Simulation summary

At the r2SCAN+rVV10 level, MoCl5 adsorbed on NH2/NH-terminated amorphous Si3N4 (4.3 NH2/nm², 4.3 NH/nm²) (supercell area of 1.16 nm²) (remark: includes a surface proton's move; one patch of a glass that a learned potential made; the slab has a lower form) shows a μ_cell(after adsorption) − μ_cell(before adsorption), positive for the positive end outward of -1.45 e Å, an adsorption-energy ZPE correction of 0.08 eV and an entropy change upon adsorption within the harmonic approximation, T = 250 °C, p = 1 bar of -201 J/(mol K). At the r2SCAN+rVV10 level, H2 adsorbed on a full inhibitor layer of 3-hexyne (bound by hexyne → C6H9* + ½ H2; 3.3 per nm²) on bare Mo(110) (1.54 nm² cell) (remark: the reference surface relaxed to a lower form) shows a μ_cell(after adsorption) − μ_cell(before adsorption), positive for the positive end outward of 0.01 e Å, a Φ(with adsorbate) − Φ(without adsorbate) of -0.01 eV, an adsorption-energy ZPE correction of 0.11 eV and an entropy change upon adsorption within the harmonic approximation, T = 250 °C, p = 1 bar of -114 J/(mol K).